DFT results

HSE06-D3(BJ)//r²SCAN+rVV10 predicts that the reaction Sn(NMe2)4 → Sn(NMe2)3* + NMe2* (dissociative adsorption) on bare α-quartz SiO2(0001), closed by siloxane bridges (1.44 nm² cell) (remark: not checked against measurements) has a binding energy before reaction (negative if bound) of -0.77 eV. RPBE//r²SCAN+rVV10 gives the reaction H2 → H* + H* (dissociative adsorption) on bare MgO film surface, (100) orientation (1.41 nm² cell) (remark: not checked against measurements) a binding energy before reaction (negative if bound) of 0.05 eV. RPBE//r²SCAN+rVV10 gives the etch step (*N)2SiF2 + SF4(g) → (*N)SiF3 + *N(SF3) (SF4 breaking the Si-N back bond; once the site has reacted with 1 HF; the site also has a dative bond to *NH2) on NH2/NH-terminated β-Si3N4(0001) (6.0 NH2/nm², 6.0 NH/nm²) (1.50 nm² cell) (remark: not checked against measurements) a binding energy of the reactant to the surface (negative if bound) of -0.03 eV and an E_rxn (product minus isolated reactants) of 1.97 eV. HSE06-D3(BJ)//r²SCAN+rVV10 predicts that the reaction O-AlMeCl* + N2O → O-AlCl(OMe)* + N2 (oxidant's insertion; following O-H* + AlMe2Cl → O-AlMeCl* + CH4; the grafted Al is bonded to one O and two OH of the surface) on hydroxylated α-Al2O3(0001), with 15.3 bridging OH per nm² (1.37 nm² cell) (remark: not checked against measurements) has an initial-state adsorption energy ΔE_ads (negative if energetically favourable) of -0.36 eV, a reaction energy from separated reactants to separated products of -3.54 eV, an energy of reaction with all products still adsorbed, relative to the isolated reactants of -3.73 eV and a ΔE_des (gaseous product) of 0.20 eV. r²SCAN+rVV10 gives the etch step (*Ge)2(*SiH)Ge• + C2F6(g) → (*Ge)2(*SiH)GeF + CF3(CF2)(g) (the dangling bond taking F from C2F6) on Si0.5Ge0.5(100)-(2×1), with one H on each dimer atom (1.22 nm² cell) (remark: not checked against measurements; one random arrangement of the alloy) a binding energy of the reactant to the surface (negative if bound) of -0.24 eV, a reaction energy from separated reactants to separated products of 0.47 eV, a reaction energy ΔE_r (free reactants to adsorbed products, desorption excluded) of 0.18 eV and an E_des of the gaseous product of 0.29 eV. rev-vdW-DF2//r²SCAN+rVV10 predicts that the reaction O-Ti(NMe2)3* + H2O → O-Ti(NMe2)2(OH)* + HNMe2 (co-reactant's ligand exchange; following O-H* + Ti(NMe2)4 → O-Ti(NMe2)3* + HNMe2; the grafted Ti is bonded to one O and one OH of the surface) on hydroxylated hexagonal La2O3(0001) with a surface OH concentration of 10.0 × 10¹⁴ cm⁻² (1.20 nm² cell) (remark: not checked against measurements) has a binding energy before reaction (negative if bound) of -0.57 eV, a reaction energy from separated reactants to separated products of -0.50 eV, a reaction energy for the lowest-energy site found, between separated reactants and separated products of -0.69 eV, an E(adsorbed products) − E(separated reactants), before desorption of -0.64 eV and an energy required to desorb the gaseous product of 0.14 eV. RPBE//r²SCAN+rVV10 gives the ligand transfer F* + NbCl5 → Cl* + NbFCl4, which hands Cl to a top Zn atom (originally bonded to 5 F) on ZnF2(110) slab (1.65 nm² cell) (remark: not checked against measurements) an initial-state adsorption energy E_ads (negative values indicate binding) of 0.03 eV, an energy of the adsorbed products relative to the separated reactants, before desorption of 0.12 eV and a reaction energy from the separated reactants to the separated products, in the surface's lowest form found of -0.35 eV. r²SCAN+rVV10 predicts that the etch step HF(g) → F (on 1 W) + H (on 1 N) (HF splitting its H-F bond, starting over W and N) on bare tetragonal W2N(001), of the β-Mo2N type (1.46 nm² cell) (remark: not checked against measurements; its electronic state is in doubt; the surface is metastable, as it has a lower form) has an initial-state adsorption energy E_ads (negative values indicate binding) of -0.62 eV. HSE06-D3(BJ)//r²SCAN+rVV10 with a ωB97M-V cluster correction gives the etch step (*C)2(*CF)CF + HF(g) → (*C)2CF2 + *CHF (HF breaking the C-C dimer bond) on diamond(100)-(2×1), with one F on each dimer atom (1.01 nm² cell) (remark: not checked against measurements) a binding energy of the reactant to the surface (negative if bound) of -0.07 eV and an E_rxn (product minus isolated reactants) of 5.75 eV. HSE06-D3(BJ)//r²SCAN+rVV10 predicts that the etch step (*Si)2(*SiCl)SiCl + ClF3(g) → (*Si)2SiClF + *SiCl(ClF2) (ClF3 breaking the Si-Si dimer bond) on (2×1)-reconstructed Si(100) surface with each dimer atom capped by a single Cl (1.18 nm² cell) (remark: not checked against measurements) has a binding energy of the reactant to the surface (negative if bound) of -0.06 eV, an E_rxn (product minus isolated reactants) of -1.29 eV and a reaction energy from separated reactants to product at the most favorable site found of -3.54 eV. rev-vdW-DF2//r²SCAN+rVV10 gives the reaction Pt(MeCp)Me3 → Pt(MeCp)Me2* + Me* (dissociative adsorption) on bare Ru(0001) (1.01 nm² cell) (remark: not checked against measurements) a binding energy before reaction (negative if bound) of -1.39 eV. rev-vdW-DF2//r²SCAN+rVV10 gives the reaction O-BCl2* + H2O → O-BCl(OH)* + HCl (co-reactant's ligand exchange; following O-H* + BCl3 → O-BCl2* + HCl; the grafted B is bonded to two O of the surface) on hydroxylated m-HfO2(-111) (2.3 terminal OH nm⁻², 2.3 bridging OH nm⁻²) (1.31 nm² cell) (remark: not checked against measurements; the reference surface relaxed to a lower form) an initial-state adsorption energy ΔE_ads (negative if energetically favourable) of -1.15 eV and a net energy change from isolated reactants to isolated products at the most favorable site examined of -0.24 eV.